DFT results

## orthorhombic K₂TiO₃ (potassium metatitanate) [Cmcm], chromium at the titanium position, in the growth that favours it most
r2SCAN with HSE06 band edges results
defect formation energy of the +2 charge state for E_F at the valence band edge: -2.87 eV
defect formation energy of the +1 charge state for E_F at the valence band edge: -2.35 eV
defect formation energy of the 0 charge state for E_F at the valence band edge: 0.21 eV
defect formation energy of the -1 charge state for E_F at the valence band edge: 4.21 eV

## cubic Nb₃Sb₂Te₅ [I4̄3m], fluorine at the tellurium position, site 12d at 0.25 0.5 0, in the growth that favours it most
r2SCAN with HSE06 band edges results
remark: further charges may be stable
defect formation energy of the 0 charge state for E_F at the valence band edge: 2.19 eV
defect formation energy of the -1 charge state for E_F at the valence band edge: 3.21 eV

## orthorhombic GeAsS [Pnna], oxygen at the sulfur position, in the growth that favours it most
r2SCAN+rVV10 with HSE06 band edges results
remark: further charges may be stable
defect formation energy of the 0 charge state for E_F at the valence band edge: 0.70 eV

## orthorhombic MgCrO₄ (magnesium chromate) [Cmcm], hydrogen in an interstitial position, in equilibrium with the phases into which the crystal would decompose
r2SCAN with HSE06 band edges results
defect formation energy of the +1 charge state for E_F at the valence band edge: -1.50 eV
defect formation energy of the 0 charge state for E_F at the valence band edge: 0.90 eV

## Zn4P6N12S [I-43m], N on Zn's site, in equilibrium with the phases into which the crystal would decompose
r2SCAN with HSE06 band edges results
defect formation energy of the +2 charge state for E_F at the valence band edge: 4.57 eV
defect formation energy of the +1 charge state for E_F at the valence band edge: 5.74 eV
defect formation energy of the 0 charge state for E_F at the valence band edge: 7.47 eV
defect formation energy of the -1 charge state for E_F at the valence band edge: 9.45 eV

## monoclinic Ba₂ZnO₃ [C2/c], chromium at the zinc position, in the growth that favours it most
r2SCAN with HSE06 band edges results
defect formation energy of the +4 charge state for E_F at the valence band edge: -5.44 eV
defect formation energy of the +3 charge state for E_F at the valence band edge: -5.23 eV
defect formation energy of the +2 charge state for E_F at the valence band edge: -4.29 eV
defect formation energy of the +1 charge state for E_F at the valence band edge: -1.68 eV
defect formation energy of the 0 charge state for E_F at the valence band edge: 1.43 eV
defect formation energy of the -1 charge state for E_F at the valence band edge: 5.12 eV

## Cd2ZnTe3 [Cc], Li on Zn's site, in the growth that favours it most
r2SCAN+rVV10 with HSE06 band edges results
defect formation energy of the 0 charge state for E_F at the valence band edge: 0.92 eV
defect formation energy of the -1 charge state for E_F at the valence band edge: 0.98 eV

## SrSiO3 [Pm-3m], P on Si's site, in the growth that favours it most
r2SCAN with HSE06 band edges results
defect formation energy of the +1 charge state for E_F at the valence band edge: 0.07 eV
defect formation energy of the 0 charge state for E_F at the valence band edge: 3.89 eV
defect formation energy of the -1 charge state for E_F at the valence band edge: 7.50 eV

## hexagonal yttrium oxysulfide [P3̄m1], chlorine at the oxygen position, in the growth that favours it most
r2SCAN with HSE06 band edges results
defect formation energy of the +1 charge state for E_F at the valence band edge: -1.17 eV
defect formation energy of the -1 charge state for E_F at the valence band edge: 6.49 eV

## tetragonal Sm₂Ti₂O₅S₂ [I4/mmm], magnesium at the samarium position, in the growth that favours it most
r2SCAN with HSE06 band edges results
remark: further charges may be stable
defect formation energy of the 0 charge state for E_F at the valence band edge: 2.06 eV
defect formation energy of the -1 charge state for E_F at the valence band edge: 2.34 eV

## trigonal Pb₂(BO₃)Br [P321], bismuth at the lead position, in the growth that favours it most
r2SCAN with HSE06 band edges results
remark: further charges may be stable
defect formation energy of the +1 charge state for E_F at the valence band edge: -1.63 eV
defect formation energy of the 0 charge state for E_F at the valence band edge: 1.57 eV
defect formation energy of the -1 charge state for E_F at the valence band edge: 4.72 eV

## monoclinic CdSnSbP [Cc], hydrogen in an interstitial position, in the growth that favours it most
r2SCAN+rVV10 with HSE06 band edges results
defect formation energy of the +1 charge state for E_F at the valence band edge: 0.94 eV
defect formation energy of the 0 charge state for E_F at the valence band edge: 1.52 eV
defect formation energy of the -1 charge state for E_F at the valence band edge: 2.35 eV

## antiperovskite Ca3BiN [Pm-3m], Fe on Ca's site, in the growth that favours it most
r2SCAN with HSE06 band edges results
remark: further charges may be stable
defect formation energy of the +1 charge state for E_F at the valence band edge: 1.17 eV
defect formation energy of the 0 charge state for E_F at the valence band edge: 1.07 eV
defect formation energy of the -1 charge state for E_F at the valence band edge: 2.24 eV
defect formation energy of the -2 charge state for E_F at the valence band edge: 4.04 eV

## t-selenium, bromine substitutional, in the growth that favours it most
r2SCAN+rVV10 with HSE06 band edges results
defect formation energy of the +1 charge state for E_F at the valence band edge: 1.17 eV
defect formation energy of the 0 charge state for E_F at the valence band edge: 1.77 eV
defect formation energy of the -1 charge state for E_F at the valence band edge: 2.58 eV

## monoclinic GeTa₂O₆ [Cc], tantalum vacancy, site 4a at 0.16 0.25 0.37, in the growth that favours it most
r2SCAN with HSE06 band edges results
defect formation energy of the +1 charge state for E_F at the valence band edge: 3.93 eV
defect formation energy of the 0 charge state for E_F at the valence band edge: 5.20 eV
defect formation energy of the -2 charge state for E_F at the valence band edge: 8.17 eV
defect formation energy of the -3 charge state for E_F at the valence band edge: 9.17 eV
defect formation energy of the -5 charge state for E_F at the valence band edge: 13.64 eV

## T-yttrium tantalate, oxygen vacancy, in the growth that favours it most
r2SCAN with HSE06 band edges results
remark: further charges may be stable
defect formation energy of the +2 charge state for E_F at the valence band edge: -5.60 eV
defect formation energy of the +1 charge state for E_F at the valence band edge: -2.15 eV
defect formation energy of the 0 charge state for E_F at the valence band edge: 1.88 eV